DFT results

[r²SCAN] RbInBr4 (space group P21/c, No. 14): average distance between Rb and its 6 nearest neighbours = 3.529 Å